When HfAuAl [No. 216] (element: Au) is calculated with PBEsol, harmonic, the PBEsol rms displacement of Au along one axis at 298 K is 0.068 Å.